Simulation summary

binary-encounter-Bethe (BEB) theory on Hartree-Fock orbitals with an ωB97M-V threshold predicts that gaseous Sb(vinyl)Cl2 (name: dichloro(vinyl)antimony) (remark: not checked against measurements) has an electron-impact ionisation rate coefficient for Maxwellian electrons at kT = 2 eV of 3.7e-16 m³/s, an electron-impact ionisation rate coefficient for Maxwellian electrons at kT = 3 eV of 3.2e-15 m³/s, an electron-impact ionisation rate coefficient for Maxwellian electrons at kT = 5 eV of 2.1e-14 m³/s and an electron-impact ionisation rate coefficient for Maxwellian electrons at kT = 10 eV of 1.1e-13 m³/s.

binary-encounter-Bethe (BEB) theory on Hartree-Fock orbitals with an ωB97M-V threshold gives gaseous SiF4(NH3) (name: amminetetrafluorosilicon) (remark: not checked against measurements; its ionization threshold is unsure) an electron-impact ionisation rate coefficient for Maxwellian electrons at kT = 2 eV of 1.8e-17 m³/s, an electron-impact ionisation rate coefficient for Maxwellian electrons at kT = 3 eV of 2.9e-16 m³/s, an electron-impact ionisation rate coefficient for Maxwellian electrons at kT = 5 eV of 3.6e-15 m³/s and an electron-impact ionisation rate coefficient for Maxwellian electrons at kT = 10 eV of 3.2e-14 m³/s.

binary-encounter-Bethe (BEB) theory on Hartree-Fock orbitals with an ωB97M-V threshold predicts that gaseous C2F3 (name: trifluorovinyl radical) (remark: not checked against measurements) has an electron-impact ionisation rate coefficient for Maxwellian electrons at kT = 2 eV of 4.9e-17 m³/s, an electron-impact ionisation rate coefficient for Maxwellian electrons at kT = 3 eV of 4.5e-16 m³/s, an electron-impact ionisation rate coefficient for Maxwellian electrons at kT = 5 eV of 3.5e-15 m³/s and an electron-impact ionisation rate coefficient for Maxwellian electrons at kT = 10 eV of 2.4e-14 m³/s.

binary-encounter-Bethe (BEB) theory on Hartree-Fock orbitals with an ωB97M-V threshold gives gaseous RhH2F (name: fluorodihydridorhodium) (remark: not checked against measurements; Hartree-Fock's electronic state may differ from DFT's; a species has a lower, rearranged form) an electron-impact ionisation rate coefficient for Maxwellian electrons at kT = 2 eV of 1.1e-16 m³/s, an electron-impact ionisation rate coefficient for Maxwellian electrons at kT = 3 eV of 1e-15 m³/s, an electron-impact ionisation rate coefficient for Maxwellian electrons at kT = 5 eV of 7.5e-15 m³/s and an electron-impact ionisation rate coefficient for Maxwellian electrons at kT = 10 eV of 4.3e-14 m³/s.

binary-encounter-Bethe (BEB) theory on Hartree-Fock orbitals with an ωB97M-V threshold predicts that gaseous C2F5 (name: pentafluoroethyl radical) (remark: not checked against measurements) has an electron-impact ionisation rate coefficient for Maxwellian electrons at kT = 2 eV of 2.8e-17 m³/s, an electron-impact ionisation rate coefficient for Maxwellian electrons at kT = 3 eV of 2.8e-16 m³/s, an electron-impact ionisation rate coefficient for Maxwellian electrons at kT = 5 eV of 2.7e-15 m³/s and an electron-impact ionisation rate coefficient for Maxwellian electrons at kT = 10 eV of 2.4e-14 m³/s.

binary-encounter-Bethe (BEB) theory on Hartree-Fock orbitals with an ωB97M-V threshold gives gaseous Ir(MeCp)(CO) (name: carbonyl(methylcyclopentadienyl)iridium) (remark: not checked against measurements; Hartree-Fock's electronic state may differ from DFT's; a ground state's spin is unsure) an electron-impact ionisation rate coefficient for Maxwellian electrons at kT = 2 eV of 1.1e-15 m³/s, an electron-impact ionisation rate coefficient for Maxwellian electrons at kT = 3 eV of 6.2e-15 m³/s, an electron-impact ionisation rate coefficient for Maxwellian electrons at kT = 5 eV of 3.2e-14 m³/s and an electron-impact ionisation rate coefficient for Maxwellian electrons at kT = 10 eV of 1.5e-13 m³/s.

binary-encounter-Bethe (BEB) theory on Hartree-Fock orbitals with an ωB97M-V threshold predicts that gaseous Ti(OMe)2 (name: dimethoxotitanium) (remark: not checked against measurements; Hartree-Fock's electronic state may differ from DFT's) has an electron-impact ionisation rate coefficient for Maxwellian electrons at kT = 2 eV of 6.5e-16 m³/s, an electron-impact ionisation rate coefficient for Maxwellian electrons at kT = 3 eV of 3.5e-15 m³/s, an electron-impact ionisation rate coefficient for Maxwellian electrons at kT = 5 eV of 1.8e-14 m³/s and an electron-impact ionisation rate coefficient for Maxwellian electrons at kT = 10 eV of 8.5e-14 m³/s.

binary-encounter-Bethe (BEB) theory on Hartree-Fock orbitals with an ωB97M-V threshold predicts that gaseous TiCpH (name: (cyclopentadienyl)hydridotitanium) (remark: not checked against measurements; Hartree-Fock's electronic state may differ from DFT's) has an electron-impact ionisation rate coefficient for Maxwellian electrons at kT = 2 eV of 1e-15 m³/s, an electron-impact ionisation rate coefficient for Maxwellian electrons at kT = 3 eV of 5.6e-15 m³/s, an electron-impact ionisation rate coefficient for Maxwellian electrons at kT = 5 eV of 2.7e-14 m³/s and an electron-impact ionisation rate coefficient for Maxwellian electrons at kT = 10 eV of 1.2e-13 m³/s.

binary-encounter-Bethe (BEB) theory on Hartree-Fock orbitals with an ωB97M-V threshold gives gaseous GaH(NEtMe) (name: (ethylmethylamido)hydridogallium) (remark: not checked against measurements) an electron-impact ionisation rate coefficient for Maxwellian electrons at kT = 2 eV of 6.2e-16 m³/s, an electron-impact ionisation rate coefficient for Maxwellian electrons at kT = 3 eV of 3.8e-15 m³/s, an electron-impact ionisation rate coefficient for Maxwellian electrons at kT = 5 eV of 2.1e-14 m³/s and an electron-impact ionisation rate coefficient for Maxwellian electrons at kT = 10 eV of 9.9e-14 m³/s.

binary-encounter-Bethe (BEB) theory on Hartree-Fock orbitals with an ωB97M-V threshold predicts that gaseous SiMe3F (name: fluorotrimethylsilane) (remark: not checked against measurements) has an electron-impact ionisation rate coefficient for Maxwellian electrons at kT = 2 eV of 1.7e-16 m³/s, an electron-impact ionisation rate coefficient for Maxwellian electrons at kT = 3 eV of 1.7e-15 m³/s, an electron-impact ionisation rate coefficient for Maxwellian electrons at kT = 5 eV of 1.3e-14 m³/s and an electron-impact ionisation rate coefficient for Maxwellian electrons at kT = 10 eV of 7.6e-14 m³/s.

binary-encounter-Bethe (BEB) theory on Hartree-Fock orbitals with an ωB97M-V threshold predicts that gaseous InMe2(iBu) (name: isobutyldimethylindium) (remark: not checked against measurements) has an electron-impact ionisation rate coefficient for Maxwellian electrons at kT = 2 eV of 5.7e-16 m³/s, an electron-impact ionisation rate coefficient for Maxwellian electrons at kT = 3 eV of 4.3e-15 m³/s, an electron-impact ionisation rate coefficient for Maxwellian electrons at kT = 5 eV of 2.7e-14 m³/s and an electron-impact ionisation rate coefficient for Maxwellian electrons at kT = 10 eV of 1.4e-13 m³/s.

binary-encounter-Bethe (BEB) theory on Hartree-Fock orbitals with an ωB97M-V threshold gives gaseous ZnMe(NHMe) (name: methyl(methylamido)zinc) (remark: not checked against measurements) an electron-impact ionisation rate coefficient for Maxwellian electrons at kT = 2 eV of 4.7e-16 m³/s, an electron-impact ionisation rate coefficient for Maxwellian electrons at kT = 3 eV of 3e-15 m³/s, an electron-impact ionisation rate coefficient for Maxwellian electrons at kT = 5 eV of 1.6e-14 m³/s and an electron-impact ionisation rate coefficient for Maxwellian electrons at kT = 10 eV of 7.9e-14 m³/s.

binary-encounter-Bethe (BEB) theory on Hartree-Fock orbitals with an ωB97M-V threshold predicts that gaseous SiFCl2 (name: dichlorofluorosilyl radical) (remark: not checked against measurements) has an electron-impact ionisation rate coefficient for Maxwellian electrons at kT = 2 eV of 1.6e-16 m³/s, an electron-impact ionisation rate coefficient for Maxwellian electrons at kT = 3 eV of 1.4e-15 m³/s, an electron-impact ionisation rate coefficient for Maxwellian electrons at kT = 5 eV of 1e-14 m³/s and an electron-impact ionisation rate coefficient for Maxwellian electrons at kT = 10 eV of 5.9e-14 m³/s.

binary-encounter-Bethe (BEB) theory on Hartree-Fock orbitals with an ωB97M-V threshold predicts that gaseous Si(CH2SiMe3)F3 (name: trifluoro(trimethylsilylmethyl)silane) (remark: not checked against measurements) has an electron-impact ionisation rate coefficient for Maxwellian electrons at kT = 2 eV of 2.2e-16 m³/s, an electron-impact ionisation rate coefficient for Maxwellian electrons at kT = 3 eV of 2.2e-15 m³/s, an electron-impact ionisation rate coefficient for Maxwellian electrons at kT = 5 eV of 1.7e-14 m³/s and an electron-impact ionisation rate coefficient for Maxwellian electrons at kT = 10 eV of 1.1e-13 m³/s.

binary-encounter-Bethe (BEB) theory on Hartree-Fock orbitals with an ωB97M-V threshold gives gaseous GaF3(CO) (name: carbonyltrifluorogallium) (remark: not checked against measurements; its ionization threshold is unsure) an electron-impact ionisation rate coefficient for Maxwellian electrons at kT = 2 eV of 1.4e-17 m³/s, an electron-impact ionisation rate coefficient for Maxwellian electrons at kT = 3 eV of 2.6e-16 m³/s, an electron-impact ionisation rate coefficient for Maxwellian electrons at kT = 5 eV of 3.3e-15 m³/s and an electron-impact ionisation rate coefficient for Maxwellian electrons at kT = 10 eV of 2.9e-14 m³/s.

binary-encounter-Bethe (BEB) theory on Hartree-Fock orbitals with an ωB97M-V threshold gives gaseous CuCl(OH2) (name: aquachlorocopper) (remark: not checked against measurements; its ionization threshold is unsure; Hartree-Fock's electronic state may differ from DFT's) an electron-impact ionisation rate coefficient for Maxwellian electrons at kT = 2 eV of 4.1e-16 m³/s, an electron-impact ionisation rate coefficient for Maxwellian electrons at kT = 3 eV of 2.7e-15 m³/s, an electron-impact ionisation rate coefficient for Maxwellian electrons at kT = 5 eV of 1.4e-14 m³/s and an electron-impact ionisation rate coefficient for Maxwellian electrons at kT = 10 eV of 6.5e-14 m³/s.